| compound | space group | case | experimental value | functional | remark | result |
|---|---|---|---|---|---|---|
| lanthanum chromium ruthenium oxide (La2CrRuO6) | P21/c, #14 | - | - | r2SCAN meta-GGA | - | mass density 7.18 g/cc; cohesive energy 6.24 eV/atom |
| magnesium titanium oxide (MgTi5O10) | P21/m, #11 | - | - | r2SCAN meta-GGA | - | formation energy from the elements -3.26 eV/atom |
| zirconium titanium germanide (ZrTiGe) | P4/nmm, #129 | (001) face | - | r2SCAN meta-GGA | - | vacuum work function 3.22 eV |
| Ca5Ta4O15 | P-3m1 | - | - | r2SCAN meta-GGA | - | volume per atom 12.7 Å^3/atom |
| β-digallium triselenide | Cc, #9 | - | band gap 1.98 eV (β, 300 K, indirect, optical absorption) | HSE06 hybrid DFT | - | calculated E_g 2.14 eV |
| molybdenum osmium silicide (Mo5OsSi12) | C2/m, #12 | - | - | r2SCAN meta-GGA | - | volume per atom 13.3 Å^3/atom |
| hafnium zirconium nitride (HfZr2N4) | I-42d, #122 | - | - | r2SCAN meta-GGA | - | mass density 8.99 g/cc; signed distance to the hull of all other phases (positive above) 72 meV atom⁻¹; cohesive energy 7.03 eV/atom |
| yttrium copper tin sulfide (Y3CuSnS7) | P63, #173 | - | - | the study of doping limits (r²SCAN, against HSE06's band edges) | - | p-type pinning energy relative to the VBM 0.44 eV; CBM energy minus n-type Fermi-level pinning energy 0.81 eV; doping limit (lesser of n-type and p-type) 0.44 eV |
| Na3Bi2O6 | P2/c | - | - | r2SCAN meta-GGA | - | B_0 64 GPa |
| lithium barium bismuth oxide (Li2BaBi4O12) | R-3, #148 | - | - | HSE06 hybrid DFT | - | calculated minimum direct energy gap 2.90 eV; calculated E_gap with SO coupling 2.84 eV |
| MnFe3Co4 intermetallic | R-3m, #166 | - | - | r²SCAN, from the Fermi surface | - | direction-averaged plasma frequency 5.89 eV |
| Al3Be2Zn2Li3S10 | I-42d, #122 | - | - | G0W0 from r²SCAN (with r²SCAN's spin-orbit coupling added) | - | calculated G0W0+SOC direct band gap 5.14 eV; calculated energy difference between the lowest direct and fundamental quasiparticle gaps (G₀W₀ including spin–orbit coupling) 0.00 eV |
| ThKAsSe | R3m, #160 | - | - | r2SCAN meta-GGA | - | B_0 39 GPa |
| vanadium cadmium carbide (V2Cd2C) | P-3m1, #164 | (0001) face | - | r2SCAN meta-GGA | - | vacuum work function 4.51 eV |
| CsGeOF | Pna21, #33 | Ga_Ge defect | - | derived from HSE06, and from the study of a defect (r²SCAN, against HSE06's band edges) | - | ΔE between dopant acceptor level E_A and nearest band edge 1.89 eV |
| HgBe7Te8 | Cm | interstitial H | - | r²SCAN+rVV10, against HSE06's band edges | - | donor CTL below the CB minimum 1.68 eV; E_A − E_V 0.42 eV; ionisation energy of the defect's deepest level with respect to the closer band edge 0.42 eV; formation energy of interstitial H⁺ with the Fermi level at the valence band maximum 1.61 eV |
| lithium strontium orthosilicate | P3121, #152 | - | - | HSE06 hybrid DFT | - | formation energy from the elements -2.77 eV/atom |
| GaZnPS | Pmn21, #31 | - | - | r2SCAN meta-GGA | - | volume per atom 19.9 Å^3/atom |
| Cu3SCl2 | Imm2, #44 | - | - | r2SCAN meta-GGA | - | mass density 4.31 g/cc; signed distance to the hull of all other phases (positive above) 15 meV atom⁻¹; cohesive energy 3.37 eV/atom; DOS at the Fermi level 0.59 per eV per atom |
| TlSbO3 | P-31c, #163 | - | - | r2SCAN meta-GGA | - | mass density 6.79 g/cc; signed distance to the hull of all other phases (positive above) -102 meV atom⁻¹; cohesive energy 4.00 eV/atom |
| AgLaOTe | P4/nmm, #129 | - | - | G0W0 from r²SCAN (with r²SCAN's spin-orbit coupling added) | - | calculated G0W0+SOC direct band gap 2.46 eV; calculated energy difference between the lowest direct and fundamental quasiparticle gaps (G₀W₀ including spin–orbit coupling) 0.00 eV |
| magnesium scandium indium sulfide (MgScInS4) | P-4m2, #115 | - | - | r²SCAN+rVV10 | - | mass density 3.39 g/cc; signed distance to the hull of all other phases (positive above) 9 meV atom⁻¹; cohesive energy 4.54 eV/atom |
| Sr2TeS | R-3m, #166 | - | - | the study of doping limits (r²SCAN+rVV10, against HSE06's band edges) | - | p-type pinning energy relative to the VBM -0.53 eV; CBM energy minus n-type Fermi-level pinning energy -1.36 eV; higher of the two doping limits, each measured into the gap from its band edge -0.53 eV |
| AgZn2InS4 | I-42m | - | - | r2SCAN meta-GGA | - | formation energy from the elements -0.76 eV/atom |
| ErScNi intermetallic | Pnma, #62 | (010) face, spin-paired calculation | - | r2SCAN meta-GGA | - | surface formation energy 1.32 J m-2 |
| HgRh2S4 | P2/m | - | - | r2SCAN meta-GGA | - | mass density 6.02 g/cc; signed distance to the hull of all other phases (positive above) 96 meV atom⁻¹; cohesive energy 3.76 eV/atom |
| Cd4Te2SeS | Pm, #6 | - | - | r²SCAN+rVV10 | - | B_0 48 GPa |
| Mn3O | P4/nmm | - | - | r2SCAN meta-GGA | - | mass density 6.08 g/cc; signed distance to the hull of all other phases (positive above) 64 meV atom⁻¹; cohesive energy 4.02 eV/atom; DOS at the Fermi level 0.39 per eV per atom |
| InGaTe2 | R3m | (13-41) surface | - | r²SCAN+rVV10 | perhaps lowered by a distortion | surface formation energy 0.34 J m-2 |
| Hf2N2Se | P-3m1, #164 | - | - | r2SCAN meta-GGA | - | volume per atom 15.0 Å^3/atom |
| lanthanum cobalt silicide (LaCoSi) | P213, #198 | - | - | r2SCAN meta-GGA | - | B_0 97 GPa |
| Ag2Ca6SbTe9 | P-31m, #162 | - | - | r2SCAN meta-GGA | - | B_0 43 GPa |